Simulation summary

PBEsol gives SnSi4Ge5 (space group R3m) a lattice constant a of 3.990 Å, a lattice constant c of 49.10 Å, a density of 4.372 g/cm³, a mean distance to the nearest neighbour of 2.414 Å, a shortest distance from Sn to its first shell of neighbours of 2.541 Å and a longest distance from Sn to its first shell of neighbours of 2.635 Å.
PBE predicts that BaNi2GeSn (space group I4mm) ([110] axis strained by +3%, remaining dimensions unchanged) has a mean distance to the nearest neighbour of 2.642 Å, a shortest distance from Ba to its first shell of neighbours of 3.496 Å and a longest distance from Ba to its first shell of neighbours of 4.467 Å.
PBE predicts that Cu2ScAlO4 (space group P2/m) has a calculated smallest direct gap of 2.091 eV.
r²SCAN predicts that Fe3Zn (space group Fm-3m) (at a pressure of 5 GPa) has a density of states within about 0.2 eV of the Fermi level of 0.582 states/eV per atom, a mean Fermi velocity of 3.815 10⁵ m/s, a spin polarisation near the Fermi level of -48.18 % and a largest spin moment on one atom of 2.743 μB.
HSE06@PBE predicts that a 2D sheet of H4MgCdO4 (+4% in-plane biaxial strain) has a calculated smallest direct gap of 4.354 eV.
PBE gives MgZnO2 (space group R3m) ((0001)-plane biaxial strain: +1.6%) a strain normal to the (0001) plane of -1.075 %.
PBE predicts that ZrGeO4 (space group I-4m2) (remark: doubtful: it includes the strain energy of another functional's geometry) has an energy of formation of -2.42 eV per atom.
PBEsol gives Cs4SnGeCl12 (space group R-3m) a calculated smallest direct gap of 2.315 eV.
HSE06@PBE gives K3Li3PAs (space group R3m) a calculated band gap of 1.77 eV.
PBEsol predicts that BaTe3 (space group P-421m) has an energy of formation of -0.92 eV per atom.
revPBE predicts that SrCaMn2O5 (space group Pmmm) has a net moment of 0.76 μB per atom.
r²SCAN gives Hf3ZrO8 (space group P-4m2) ((100)-plane biaxial strain: -1%) a mean electron mass of 1.02 electron masses.
r²SCAN predicts that Ba2LaSbO6 (space group R-3) has a shear modulus (Hill average) of 24.65 GPa, a Young's modulus (Hill average) of 69.48 GPa, an elastic constant C11 of 176.1 GPa, an elastic constant C12 of 127.3 GPa and an elastic constant C13 of 92.11 GPa.
r²SCAN gives Cu3VSeS3 (space group R3m) (+2.25% biaxial strain in the (0001) plane, other dimensions held) a mean distance to the nearest neighbour of 2.252 Å, a shortest distance from Cu to its first shell of neighbours of 2.288 Å and a longest distance from Cu to its first shell of neighbours of 2.777 Å.
PBEsol gives Ru4GeSn (space group P-6m2) (same cell size and shape as Pt4GeSn) a density of states within about 0.2 eV of the Fermi level of 1.543 states/eV per atom, a spin polarisation near the Fermi level of -31.21 % and a largest spin moment on one atom of 0.576 μB.
PET-OMAD-S (machine-learned potential) gives In4NPAs2 (space group Pm) (-1.2% uniaxial strain along [010]) an energy relative to the unstrained cell of 0.920 meV/atom and a uniaxial stress, positive in tension of -1.042 GPa.